Calculated properties

According to RPBE ΔSCF on r2SCAN+rVV10 geometries, a C atom (in C6H5CoO; bonded to H, 2 C and Co; one of 5 alike) of the adsorbed product of the step CoCp(CO)2 → Co(C5H5)(CO)* + CO* on bare Al(111) surface (θ = 0.91 nm⁻²) (remark: its lab check passed, but had no case like this; the product may have lower forms; a charge-transfer final state, so the main line may lie higher) has a C 1s core-level binding energy relative to EF (calibrated against one experimental peak) of 284.92 eV.

According to harmonic transition-state theory on optB88-vdW//rev-vdW-DF2, the reaction CH3CH(CH3)OH* → CH3CH(CH3)O* + H* on Mo(110) precovered with 10.7 F per nm² (1.12 nm² cell) (remark: the same calculation in rev-vdW-DF2 missed its lab check on clean surfaces' barriers; the layer has a lower arrangement that the search missed; the barrier may be too high, as the path starts above the reactants' lowest state; any barrier to entering the layer is left out; may be too fast, as any rise to the separated fragments isn't counted) has a decadic logarithm of the reactive sticking coefficient at 300 °C in the absence of blocking by the layer of 0.0.

According to r2SCAN, a vacancy–Si defect pair (v_Hf–Si_Hf) in HZO (Pc) (polar orthorhombic phase, Hf and Zr in alternate (001) planes, charge -4, C1 symmetry, local vibrational mode: the highest of 3, mainly a stretch of O-Si) (remark: its lab check passed, but had no case like this) has a ²⁸Si→³⁰Si isotope shift of the harmonic frequency for the defect's Si atom of -13.4 cm^-1 and a ¹⁶O → ¹⁸O isotope shift of the harmonic frequency for an O atom 1.58 Å from the defect Si atom of -33.1 cm^-1.

At the PBEsol on HSE06 geometries level, an N dangling bond (backed by two Al and one Ga) (charge -1; 1.1 Å into the Al0.25Ga0.75N from the interface at the N face (000-1) of Al0.25Ga0.75N; nearest its centre are N at 0.0 Å, Al at 1.8 Å and Al at 1.8 Å) in a stack of SiO2/Al0.25Ga0.75N structure with polar interfaces (remark: atoms' shifts narrowly missed their lab check; one small model of the interface) shows a change in initial-state N 1s binding energy caused by the defect at one atom 3.1 Å from its centre of -0.48 eV, a change in initial-state O 1s binding energy caused by the defect at one atom 3.1 Å from its centre of -0.77 eV, a defect-induced N 1s BE shift without final-state effects (mean of 3 atoms 3.2 Å from the defect center) of -0.46 eV, a change in initial-state O 1s binding energy caused by the defect at one atom 3.2 Å from its centre of -0.62 eV, a defect-induced N 1s BE shift without final-state effects (mean of 2 atoms 3.3 Å from the defect center) of -0.48 eV and a change in initial-state Si 2p binding energy caused by the defect at one atom 3.5 Å from its centre of -0.55 eV.

At the r2SCAN level, an O atom (bonded to 1 Ga and 2 Zn; to 1 In, 1 Ga and 1 Zn without the defect; 2.75 Å from the defect) at an O vacancy holding one H (charge -1; as H on metal; the missing O was bonded to 2 In and 2 Zn; nearest metals Zn at 1.8 Å, In at 1.9 Å, In at 1.9 Å, Zn at 2.5 Å and Zn at 3.1 Å) in amorphous In-Ga-Zn oxide (In:Ga:Zn = 5:1:6) (remark: such values missed their lab check; a learned potential made the glass; the structure isn't a minimum in HSE06; metals trap two of the electrons, and in HSE06 such forms are almost never as stable as charge +1) shows an oxygen-17 quadrupolar coupling C_Q of 2.47 MHz and an EFG asymmetry parameter η of 0.67.

At the r2SCAN level, C on O's site next to Zn on Al's site in alpha-Al2O3 (R-3c) (charge +2, C1 symmetry, local vibrational mode: the 2nd highest of 2, an asymmetric O-C-O stretch) shows a mode kinetic energy fraction on the defect C of 0.50, a fractional contribution to the kinetic energy of the mode from one oxygen atom located 1.43 Å from the defect carbon of 0.17, a fractional contribution to the kinetic energy of the mode from one oxygen atom located 1.44 Å from the defect carbon of 0.11 and a polar angle θ of the displacement relative to c (defect C) of 89 °.

At the transition-state theory with Eckart tunneling on PBE0-D3(BJ)//ωB97X-D3(BJ) level, the gas-phase addition RuOF4 + HF → Ru(OH)F5 (remark: not checked against measurements; spin-contaminated; needs a change of spin, so may be far slower; another path, which needs no crossing of spins, may set the rate; may be far slower at low pressure) shows a log10 of the triplet-channel high-pressure limiting rate coefficient in cm³ molecule⁻¹ s⁻¹ at 100 °C of -27.4, a log10 of the triplet-channel high-pressure limiting rate coefficient in cm³ molecule⁻¹ s⁻¹ at 200 °C of -24.2, a log10 of the triplet-channel high-pressure limiting rate coefficient in cm³ molecule⁻¹ s⁻¹ at 300 °C of -22.0 and a log10 of the triplet-channel high-pressure limiting rate coefficient in cm³ molecule⁻¹ s⁻¹ at 400 °C of -20.5.

At the HSE06 level, a Cr atom occupying an Y lattice site (Cr_Y) in yttrium aluminum garnet (YAG) (remark: the carriers may be the host's own; a charge may not be stable; this method missed its lab check) shows a q_max (stable charge states) of 2 e.

According to r2SCAN with half a core hole, the mean spectrum of 8 random O atoms in a-InGaZnO4 (cooling rate 3 K/ps) (defect-free, melt-quenched sample 8, broadened by 1 eV, energy scale aligned to the experimental peak of ZnO) (remark: such values missed their lab check; a learned potential made the glass) has a X-ray absorption onset E_onset at the O K edge (0.25 Mb criterion) of 531.96 eV, a spectral centroid Ec of the oxygen K-edge absorption in the range 528 to 548 eV of 538.83 eV, an energy of the 1st of 2 peaks in the oxygen K-edge X-ray absorption spectrum of 535.0 eV and an energy position of oxygen K-edge XANES peak 2 of 2 of 538.1 eV.

According to ωB97M-V/SMD//B3LYP-D4, the wet-etch step in which aqueous H2O2 breaks the Zr-O bond of the ZrO2 cluster model Zr(OH)3-OZr(OH)3 while keeping its own O-O bond (microsolvated by 3 extra waters, 1 mol/L etchant, metal binds the entering ligand first) (remark: this method missed its lab check; includes the metal's uptake of water; the metal may hold too few waters; forms with a further bridge, which can be much lower, were left out) has a ΔG(separated reactants → reactant complex) at 25 °C of -66.2 kJ mol⁻¹, a free energy of the Zr–O bond-forming transition state TS1 relative to the isolated reactants at 25 °C of -53.3 kJ mol⁻¹, a G_rel of the 1st intermediate (intact bond, new metal-bound group other than H2O, T = 25 °C, referenced to separated reactants) of -75.5 kJ mol⁻¹, a Gibbs energy ΔG of transition state 2 (transfer of hydrogen) relative to the infinitely separated reactants at 25 °C of -75.3 kJ mol⁻¹, a G(INT2) − G(separated reactants) at 25 °C (bond intact, new non-aqua ligand on the metal) of -104.7 kJ mol⁻¹ and a Gibbs energy of the third transition state relative to the separated reactants (Zr-O forms, Zr-O breaks and H transfer, 25 °C) of -50.9 kJ/mol.

At the RPBE//rev-vdW-DF2 level, the reaction AlH3(N(CH3)3)* → AlH3* + N(CH3)3* on Al/Cu-terminated θ-CuAl2(101) (remark: the barrier may be far too high, as the path may not begin at the reactant's lowest pose; it probably has a faster way to split) shows an energy of the activated complex relative to the reactant in the gas phase of 0.22 eV.

At the rev-vdW-DF2 level, AlCl3 adsorbed on Al-terminated RuAl(100) precovered with 1.9 PF3 per nm² (1.07 nm² cell) shows a q_Bader(ads) of -0.37 e, an adsorption-induced work function change of 0.35 eV and an ω_max of the adsorbate (harmonic) of 498 cm^-1.